First-principles data

Q: What does r²SCAN give for a Ga atom (bonded to 5 O; 4.00 Å from the defect) at an O vacancy holding one H (charge -1; as H on metal; the missing O was bonded to 1 In and 2 Ga; nearest metals Ga at 1.8 Å, In at 2.4 Å, Ga at 2.8 Å, In at 3.4 Å and Ga at 3.5 Å) in amorphous In-Ga-Zn oxide (In:Ga:Zn = 3:2:1) (remark: not checked against measurements; a learned potential made the glass; it may ionize in a larger cell; metals trap two of the electrons, and in HSE06 such forms are almost never as stable as charge +1; without the cell's charged background, about 0.2 eV higher per unit of positive charge; with the core hole its sign may differ)?
A: The initial-state Ga 1s binding-energy shift (relative to its element's mean in the defect-free film) is -0.17 eV and the initial-state Ga 1s binding-energy shift (relative to the same atom without the defect) is 0.13 eV.

Task: estimate the r²SCAN result for a Ga atom (bonded to 4 O; 3.61 Å from the defect) at an O vacancy (charge +2; the missing O was bonded to 4 Ga; nearest metals Ga at 2.0 Å, Ga at 2.1 Å, Ga at 2.3 Å, Ga at 2.4 Å and Ga at 3.6 Å) in amorphous GaZnO_x (Ga/Zn = 5/1) (remark: not checked against measurements; a learned potential made the glass; without the cell's charged background, about 0.2 eV higher per unit of positive charge; with the core hole its sign may differ).
Answer: initial-state Ga 1s binding-energy shift (relative to its element's mean in the defect-free film) -0.20 eV and initial-state Ga 1s binding-energy shift (relative to the same atom without the defect) -0.12 eV

Task: estimate the r²SCAN result for a Ga atom (with a share of the trapped electrons; neighbours O at 1.90, 1.98 and 1.98 Å; nearest metal Zn at 2.42 Å; 1.75 Å from the defect) at an O vacancy with one H 2.2 Å away (charge -1; as H on metal; the missing O was bonded to 1 In, 1 Ga and 2 Zn; the metals nearest to the vacant site are Ga at 1.7 Å, Zn at 1.8 Å, Zn at 2.3 Å, In at 2.4 Å and Zn at 2.9 Å) in a-InGaZnO4 cooled at a rate of 3 × 10¹² K/s (remark: not checked against measurements; a learned potential made the glass; metals trap two of the electrons, and in HSE06 such forms are almost never as stable as charge +1; without the cell's charged background, about 0.2 eV higher per unit of positive charge; with the core hole its sign may differ).
Answer: initial-state Ga 1s binding-energy shift (relative to its element's mean in the defect-free film) 0.22 eV and initial-state Ga 1s binding-energy shift (relative to the same atom without the defect) 0.06 eV

Task: estimate the r²SCAN result for a Ga atom (bonded to 5 O; 3.70 Å from the defect) at an O vacancy holding one H (charge -1; as H on metal; the missing O was bonded to 1 In and 2 Zn; nearest metals Zn at 1.7 Å, Zn at 1.9 Å, In at 2.3 Å, Ga at 3.3 Å and Ga at 3.7 Å) in In-Ga-Zn oxide (amorphous, 1:2:1 metal atomic ratio) (remark: not checked against measurements; a learned potential made the glass; metals trap two of the electrons, and in HSE06 such forms are almost never as stable as charge +1; without the cell's charged background, about 0.2 eV higher per unit of positive charge; with the core hole its sign may differ).
Answer: initial-state Ga 1s binding-energy shift (relative to its element's mean in the defect-free film) 0.41 eV and initial-state Ga 1s binding-energy shift (relative to the same atom without the defect) 0.06 eV